Computed values

1. potassium hexafluorobromate (R-3m, no. 166), cesium-on-potassium substitution, substitution level 1/8: HSE06 substitutional energy -0.13 eV
2. MgNb2Ir2 (P4/mbm, no. 127), hafnium-on-niobium substitution, substitution level 1/12: HSE06 substitutional energy -0.76 eV
3. MgLa2MnO6 (R-3, no. 148), lithium-on-magnesium substitution, substitution level 1/4: SOGGA (remark: doubtful: it includes the strain energy of another functional's geometry) substitutional energy 2.57 eV
4. Fe3B2 (P4/mbm), Co substituting for Fe (4-fold site), 1 in 24: PBEsol substitutional energy 0.01 eV
5. La3Ga3Al8 (Immm), Si substituting for Ga (10-fold site), 1 in 9: MACE-MPA-0 (machine-learned potential) substitutional energy 0.29 eV
6. ordered InSe0.125S0.875 (Pm, no. 6), bromine-on-sulfur substitution (site 1 of 7), substitution level 1/14: HSE06 (remark: doubtful: it includes the strain energy of another functional's geometry) substitutional energy 1.20 eV
7. Au3TaSe4 (P-43m, no. 215), vanadium-on-tantalum substitution, substitution level 1/4: PBEsol substitutional energy 0.61 eV
8. LaMnIn5 (P4/mmm, no. 123), cadmium-on-indium substitution (12-fold site), substitution level 1/20: WC (remark: doubtful: it includes the strain energy of another functional's geometry) substitutional energy 0.15 eV
9. Sc2GeSb2Te7 (P-3m1, no. 164), phosphorus-on-tellurium substitution (next to 3 Sc), substitution level 1/21: LDA (remark: doubtful: it includes the strain energy of another functional's geometry) substitutional energy 1.13 eV
10. CdZn3SeTe3 (R3m, no. 160), gallium-on-cadmium substitution, substitution level 1/4: HSE06 (remark: doubtful: it includes the strain energy of another functional's geometry) substitutional energy 1.28 eV
11. Mg5Pd4Ni (P4/mmm, no. 123), platinum-on-palladium substitution (next to 8 Mg, 1 Ni and 5 Pd), substitution level 1/16: r²SCAN substitutional energy -0.43 eV
12. ordered Sn0.25Ge0.375Si0.375 (Amm2, no. 38), arsenic-on-tin substitution, substitution level 1/8: r²SCAN substitutional energy 0.32 eV
13. Hf2Ni9As (P4/mmm, no. 123), molybdenum-on-hafnium substitution, substitution level 1/8: r²SCAN substitutional energy 2.35 eV
14. ZrWCoSi2 (I-4m2, no. 119), niobium-on-tungsten substitution, substitution level 1/5: r²SCAN (remark: doubtful) substitutional energy -0.64 eV
15. Tl4ZrTe4 (C2/m), Sb substituting for Te (next to 4 Tl and 2 Zr), 1 in 12: PBEsol (remark: doubtful) substitutional energy 1.13 eV
16. KSn2I5 (Fmmm, no. 69), indium-on-tin substitution, substitution level 1/8: HSE06 substitutional energy 0.62 eV